* Ni2FeCo (space group Pmm2): PBE computed band gap 0.0 eV
* Mg3Zn5O8 (space group P3m1), +1.5% shear strain between [11-20] and [0001]: HSE06@PBE computed band gap 3.1 eV
* ordered MoSSe0.5Te0.5 (space group P3m1, No. 156), +0.5% equibiaxial strain in (0001): PBE0 computed band gap 1.4 eV
* Sb2Te3 (space group Pnma), -2.4% uniaxial strain along [001]: optB88-vdW computed band gap 0.2 eV [lab value: Sb2Te3 (phase not stated): band gap 0.3 eV (approximate value, p-type)]
* AuBr (gold(I) bromide), 2D form, uniaxially strained in-plane by +1.5%, normal to a shortest lattice vector: HSEsol computed band gap 3.0 eV
* ordered Mg0.4Zn0.6O (space group I-4m2, No. 119), uniaxially strained by -0.75% along [001]: PBEsol computed band gap 1.3 eV [lab value: Mg0.4Zn0.6O (alloy, wurtzite, P63mc): optical gap 4.35 eV (film, 298 K, direct-gap plot, excitonic edge, barrier layer, optical transmittance)]
* hexagonal lanthana, strained +6.75% in shear between [1-100] and [11-20]: GW (G₀W₀@PBE) computed band gap 5.3 eV [lab value: unstrained La2O3 (P-3m1): band gap 5.5 eV]
* MnRhHg2 (space group Fm-3m, No. 225), under 3 GPa: LDA (VWN) computed band gap 0.0 eV
* Co3PdCu2 (space group P3m1): revPBE computed band gap 0.0 eV
* SrCd3F8 (space group Pm-3m, No. 221): GW (G₀W₀@PBE) computed band gap 6.1 eV
* Fe2PtCo (space group Pmmm, No. 47), at the lattice parameters of Fe2PtPd: PBEsol computed band gap 0.0 eV
* MnWC2 (space group Amm2): r²SCAN computed band gap 0.0 eV